## 4H-SiC (space group P6_3mc, No. 186), substitutional Cr impurity at the Si site (Cr_Si), 4H polytype, charge -2, spin 2, on the quasi-cubic site of Si, about C3v symmetry
r2SCAN on HSE06 geometries results
combined contribution of all carbon atoms to the net spin magnetisation: 0.27 electrons
combined contribution of all chromium atoms to the net spin magnetisation: 3.24 electrons
combined contribution of all silicon atoms to the net spin magnetisation: 0.49 electrons